First-principles data

- Ni6NbTa [Cmmm]: LDA (VWN) near-Fermi-level density of states (DOS, window half-width ≈ 0.4 eV) 0.483 states/eV per atom
- In3Al4P4Bi3 [R3m]: HSE06 near-Fermi-level density of states (DOS, window half-width ≈ 0.4 eV) 0.201 states/eV per atom
- TaNbRh4Al6 [I4/mmm]: PBEsol+SOC near-Fermi-level density of states (DOS, window half-width ≈ 0.4 eV) 0.375 states/eV per atom
- Sn4Se5Te3 [P3m1]: BEEF-vdW (remark: doubtful) near-Fermi-level density of states (DOS, window half-width ≈ 0.4 eV) 0.600 states/eV per atom
- AlRu2Fe [R-3m]: AM05 near-Fermi-level density of states (DOS, window half-width ≈ 0.4 eV) 0.777 states/eV per atom, maximum site-projected spin moment 2.737 μB
- paramontroseite VO2, under biaxial strain of -2.4% in the (010) plane: r2SCAN near-Fermi-level density of states (DOS, window half-width ≈ 0.4 eV) 0.410 states/eV per atom, spin polarization near the Fermi level 99.89 %, maximum site-projected spin moment 0.905 μB, elastic strain energy 6.781 meV/atom, average in-plane normal stress (+ tensile, − compressive) -4.500 GPa
- Mn4Fe [I4/m], at 12 GPa: HISS (remark: doubtful: the run may have ended in a false, metastable or unconverged electronic or spin state) near-Fermi-level density of states (DOS, window half-width ≈ 0.4 eV) 0.503 states/eV per atom, maximum site-projected spin moment 4.380 μB
- TaV3Ga4 [Cm]: PBEsol near-Fermi-level density of states (DOS, window half-width ≈ 0.4 eV) 0.588 states/eV per atom, arithmetic mean of the Voigt and Reuss shear moduli 37.24 GPa, Young's modulus (Voigt–Reuss–Hill average) 103.8 GPa, Poisson's ratio from the Hill-averaged bulk and shear moduli 0.393, longitudinal sound velocity v_l (polycrystalline) 4.868 km/s, transverse wave speed c_T in a polycrystalline solid 2.045 km/s
- TiTa3Zr4Ge4 [I-42m]: AM05 near-Fermi-level density of states (DOS, window half-width ≈ 0.4 eV) 0.523 states/eV per atom
- Al2ZnW [Fmmm]: r2SCAN near-Fermi-level density of states (DOS, window half-width ≈ 0.4 eV) 0.079 states/eV per atom
- AuGeBi [P3m1]: PBEsol near-Fermi-level density of states (DOS, window half-width ≈ 0.4 eV) 0.456 states/eV per atom
- RhIrNb6 [Pm-3]: LDA near-Fermi-level density of states (DOS, window half-width ≈ 0.4 eV) 0.833 states/eV per atom, enthalpy of mixing ΔH_mix from the Pm-3n end members Nb3Rh and Nb3Ir 0.075 meV/atom